Computed values

Formula; Space group; Theory; Calculated E_gap [eV]
orthorhombic zinc indium tin antimonide ZnIn2SnSb4; Pmm2; SOGGA; 0.00